Compound & Case & Method & Remark & Result \\
\hline
reaction Ir(cod)(Cp)* → Ir(Cp)* + cod* on Ir(211) precovered with 7.7 O per nm² & 1.82 nm² cell, cod: 1,5-cyclooctadiene & harmonic transition-state theory on rev-vdW-DF2 & this method missed its lab check on clean surfaces' barriers; may be too fast, as any rise to the separated fragments isn't counted & 200 °C forward rate constant, log10(k/s⁻¹) -4.7; 300 °C forward rate constant, log10(k/s⁻¹) -1.4; 400 °C forward rate constant, log10(k/s⁻¹) 0.9 \\
β-Si$_{3}$N$_{4}$(0001) with 6.0 NH$_{2}$/nm² and 6.0 NH/nm² & band of the C-H stretch of CH3 bonded to N (one mode per cell) at the reacting site before the step N-Hf(NH2)(NEtMe)2* + NH3 → N-Hf(NH2)2(NEtMe)* + HNEtMe (earlier: Hf(NEtMe)4 binds at N-H and loses NEtMe as HNEtMe, then NH3 replaces the grafted group's NEtMe with NH2, releasing HNEtMe), 1.5 nm² cell & rev-vdW-DF2 & not checked against measurements & IR band intensity per simulation cell (electric field along the surface normal) 1.9 km/mol \\
a 6-atom Nb cluster on α-cristobalite SiO2(101) with 4.9 single silanols per nm² & lowest form found, unreacted with the surface & rev-vdW-DF2 & the same calculation in r2SCAN+rVV10 missed its lab check; rests on an intact structure that is metastable against reacting with the surface & energy released per atom when isolated adatoms aggregate into the cluster (positive if exothermic) 3.76 eV; formation energy per atom relative to the bulk metal 2.55 eV; fragmentation energy into adsorbed clusters of 4 and 2 atoms 5.40 eV; fragmentation energy into adsorbed clusters of 3 and 3 atoms 5.43 eV \\
near-interface O dangling-bond defect backed by a single Ge, for GeO$_{2}$ on Ge(110) & 1.6 Å into the amorphous GeO2 from interface 1 & DFT-HSE06 & one site in one model; the defect moves or rebonds away from this site; its rebonding leaves an atom further out short of a bond; this method missed its lab check & isotropic HFCC (73Ge) of the atom with the largest spin population, charge state 0 -121.4 MHz \\